1. CH2CN/CoAl(110) adsorption system (Al/Co-terminated, 14.3 Al/nm² preadsorbed), 0.91 nm² cell: r2SCAN+rVV10//rev-vdW-DF2 (remark: the same calculation in rev-vdW-DF2 missed its lab check on clean surfaces; the slab's lower magnetic state isn't used) formation energy referenced to gas-phase CH4, NH3 and H2 2.51 eV, adsorption energy relative to that on the clean surface (positive = destabilized) -0.13 eV
2. a-Ga2O3:O_i, at a site where it rests at charge 0 as a peroxide ion, with O bonded to Ga at 1.93 Å, Ga at 1.95 Å, and O bonded to Ga at 1.93 Å, Fermi level at the conduction band minimum, against ½O2: HISS (remark: a learned potential made the glass; not checked against measurements, and a related check on crystals missed; one site in one model; includes a lasting rearrangement of the glass) formation energy of the defect in the -2 charge state -3.14 eV
3. Si vacancy near the interface of SiO2 on the (1-100) face of 4H-SiC, 1.0 Å into the 4H-SiC from interface 1, at a site bonded to 3 C + 1 O, Fermi level at the VBM of 4H-SiC, against Si: r2SCAN (remark: one site in one model; the defect moves or rebonds away from this site; includes a wider rearrangement of the stack; not converged with the cell's size; not checked against measurements) formation energy, charge state +3 3.98 eV
4. interstitial H atom in the vicinity of the a-La2O3/a-SiO2 interface, 1.6 Å into the amorphous La2O3 from interface 2, bonded to 1 La + 1 O at charge +1, bonded to 4 La at charge -1, Fermi level at the VBM of amorphous La2O3, against H2 molecules: HISS (remark: one site in one model; the H stays a proton, with its electrons on the stack's own atoms; not checked against measurements) formation energy, charge state 0 0.75 eV
5. O_i in the interfacial region of Si2N2O on Si(001), 3.8 Å into the Si from interface 2, bonded to 2 Si at charge 0, Fermi level at the VBM of Si, against O2 molecules: r2SCAN (remark: one site in one model; not checked against measurements) formation energy, charge state 0 -3.24 eV
6. CH adsorbed on Rh(100): rev-vdW-DF2 (remark: this method missed its lab check) energy of formation from CH4(g) and H2(g) 0.31 eV
7. interstitial H in the near-interface region of the Al2SiO5/GaN(0001) system, 3.3 Å into the amorphous Al2SiO5 from interface 2, the N face, (000-1), of GaN against Al2SiO5, bonded to 1 O at charge +1, bonded to 2 Al at charge -1, Fermi level at the VBM of GaN, against H2 molecules: r2SCAN (remark: one site in one model; includes a wider rearrangement of the stack; not converged with the cell's size; not checked against measurements) formation energy, charge state -1 2.69 eV
8. interstitial O atom in the vicinity of the a-Al2O3/a-In3GaZn2O8 interface, 1.3 Å into the amorphous Al2O3 from interface 1, bonded to 2 O at charge +2, bonded to 3 Al at charge -2, Fermi level at the VBM of amorphous In3GaZn2O8, against O2 molecules: HSE06 (remark: one site in one model; includes a wider rearrangement of the stack; not checked against measurements) formation energy, charge state +1 0.15 eV
9. O vacancy near the a-Al2O3/monolayer-MoS2 interface, 5.2 Å into the amorphous Al2O3 from interface 1, at a site bonded to 3 Al, Fermi level at the VBM of monolayer MoS2, against O2 molecules: HISS (remark: one site in one model; not converged with the cell's size; a lower structure may be missing; not checked against measurements) formation energy, charge state +2 -0.47 eV
10. N on O's site near the interface of amorphous Al2O3 on amorphous InGaZnO4, 5.2 Å into the amorphous Al2O3 from interface 2, at a site bonded to 3 Al, Fermi level at the VBM of amorphous InGaZnO4, against N2 molecules and O2 molecules: HSE06 (remark: one site in one model; not checked against measurements) formation energy, charge state 0 5.72 eV, formation energy, charge state -1 8.31 eV
11. Hf(cyclo[CCHCHCHCH])CpCl2 adsorbed on Si-terminated HfSi(210) (axes b < c < a): r2SCAN+rVV10//rev-vdW-DF2 (remark: the same calculation in rev-vdW-DF2 missed its lab check; an adsorbate's ring lies on the surface, and has nearly left its metal) energy of formation from Hf(s), CH4(g), HCl(g) and H2(g) 6.00 eV
12. O_i in the interfacial region of GeO2 on Ge(001), 5.2 Å into the amorphous GeO2 from interface 1, bonded to 1 Ge + 1 O at charge 0, bonded to 2 Ge at charge -2, Fermi level at the VBM of Ge, against O2 molecules: HSE06 (remark: one site in one model; the defect moves or rebonds away from this site; its depth differs with its charge; not checked against measurements) formation energy, charge state -2 1.43 eV